Computed values

| Crystal | Symmetry | Case | Functional | Result |
|---|---|---|---|---|
| Ru$_{4}$Rh$_{3}$Ni intermetallic | #187 | - | PBEsol | lowest optical-branch frequency at the BZ center (negative for an imaginary mode) 56.94 cm^-1 |
| MgCdSe$_{2}$ (magnesium cadmium selenide) | #115 | Br$_\text{Se}$, 1 in 16 | r²SCAN | a-axis length 4.305 Å; lattice parameter c 6.052 Å; average distance from the impurity site to the 4 nearest atoms 2.867 Å; relative variation of the volume per atom 1.886 % |